With r2SCAN+rVV10, we obtain for the (1 1 2) surface plane of lanthanum silver silicide (LaAgSi) [I4₁md] a surface energy of 1.1 J/m2.
With PBE, we obtain for the (0 1 0) surface plane of intermetallic Ba₂Pt₂Cd [Immm] a surface energy of 0.4 J/m2.
With r2SCAN+rVV10, we obtain for the (101̄2) surface plane of BiTeI [P3m1] a surface energy of 0.4 J/m2.
With r2SCAN, we obtain for the (011̄1) surface plane of technetium platinum boride (TcPt₃B) [P3m1] a surface energy of 1.7 J/m2.
With PBE, we obtain for the (010) surface of KBa4Au5 [Cmcm] a surface energy of 0.3 J/m2.
With r2SCAN+rVV10, we obtain for the (0 0 1) surface plane of radium copper nitride (RaCuN) [P4/mmm] (remark: perhaps lowered by a distortion) a surface energy of 0.6 J/m2.
With r2SCAN+rVV10, we obtain for the (0 0 1) surface plane of chromium thorium nitride (CrTh₂N₃) [Immm] a surface energy of 1.7 J/m2.
Calculations on the (1 1 0) surface plane of intermetallic TiRh₂Cu [P4/mmm] with r2SCAN yield a surface energy of 2.4 J/m2.
With r2SCAN+rVV10, we obtain for the (0 1 0) surface plane of Be₄GaAsTe₄ [Imm2] a surface energy of 0.5 J/m2.
Calculations on the (1 1 0) surface plane of Heusler Cu₂ZrAl [Fm3̄m] with r2SCAN yield a surface energy of 1.9 J/m2.
With r2SCAN, we obtain for the (2 0 1) surface plane of palladium phosphide (Pd₄P) [P4̄2₁c] a surface energy of 1.5 J/m2.
Calculations on the (110) surface of chalcopyrite BeSiN2 [I-42d] with r2SCAN yield a surface energy of 2.7 J/m2.
With r2SCAN, we obtain for the (110) surface of Zr2TcOs [Fm-3m] a surface energy of 2.5 J/m2.
Calculations on the (112̄1) surface plane of copper thorium nitride (Cu₂ThN₂) [P3̄m1] with r2SCAN (remark: perhaps lowered by a distortion) yield a surface energy of 0.6 J/m2.
Calculations on the (112̄3) surface plane of W₂CO₂ [P6̄m2] with r2SCAN yield a surface energy of 3.1 J/m2.
With PBE, we obtain for the (101̄3) surface plane of lanthanum gold germanide (LaAuGe) [P6₃mc] a surface energy of 0.9 J/m2.